Pt4Ni4Ga, (100) film, thickness ≈ 8 Å, indices referred to the ordered cell, Fe substituted for the outermost Ni / HSE06 (remark: doubtful) / workfunction: 4.3 eV
rhombohedral Ti4Ru [#166], (10-10)-oriented surface, 7.7-Å-thick slab / r²SCAN / workfunction: 3.5 eV
tetragonal PdZrAs2 [#129], (100)-oriented surface, 3.9-Å-thick slab / MGGAC / workfunction: 4.5 eV
L21 Zr2TiAl, (110)-oriented surface, 7.2-Å-thick slab / HSEsol / workfunction: 4.1 eV
WNi2 [P6/mmm], (10-10) surface, 7.0 Å film / PBEsol+SOC / workfunction: 5.0 eV
Co4Ni [Immm], (001) surface, 18.3 Å film / r²SCAN / workfunction: 4.4 eV
L12 PtNi3 [#221], (111)-oriented surface, 8.3-Å-thick slab / PBEsol / workfunction: 5.3 eV
Nb5Ru3 [P4/mmm], (110) surface, 9.0 Å film / PBEsol / workfunction: 4.3 eV
CuSbSe [Pnma], (010) surface, 10.2 Å film / LDA / workfunction: 5.0 eV
trigonal Ti2Ru3Ga [#164], (10-10)-oriented surface, 11.1-Å-thick slab / MS-B86bl / workfunction: 4.0 eV
rhombohedral Zr2TaSe6 [#148], sheet, thickness of 2 layers / LDA / workfunction: 5.3 eV
Nb3MoCN2 [Immm], (100) surface, 4.4 Å film / WC / workfunction: 3.1 eV
trigonal Zr4CN3 [#164], (11-20)-oriented surface, 4.8-Å-thick slab / HISS / workfunction: 3.5 eV
tetragonal Zr2NbBi [#123], (110)-oriented surface, 7.8-Å-thick slab / r2SCAN+SOC / workfunction: 4.0 eV
monoclinic SrZn2Sn2 [#11], (100)-oriented surface, 18.7-Å-thick slab / HSEsol / workfunction: 3.7 eV
rhombohedral SrLaTeSe [#160], (11-20)-oriented surface, 6.6-Å-thick slab / PBEsol / workfunction: 2.7 eV